DFT results

PBEsol+SOC gives Fe₃Pb [No. 194] a density of states within about 0.2 eV of the Fermi energy of 0.632 states/eV per atom, a highest spin moment of any atom of 2.488 Bohr magnetons and a magnitude of the largest atomic orbital magnetic moment of 0.082 Bohr magnetons. optB88-vdW gives ZrTiSe₂Te₂ [No. 156] a density of states within about 0.2 eV of the Fermi energy of 0.354 states/eV per atom. HSE06 hybrid DFT gives LuSc₂S₃ [No. 164] a density of states within about 0.2 eV of the Fermi energy of 0.416 states/eV per atom, an isotropic shear modulus μ (Hill approximation) of 54.22 GPa, an E_Hill of 139.2 GPa, a c11 of 177.9 GPa, a c12 of 53.04 GPa and a c13 of 87.95 GPa. TM predicts that TaGeSb [P4/nmm] has a density of states within about 0.2 eV of the Fermi energy of 0.279 states/eV per atom.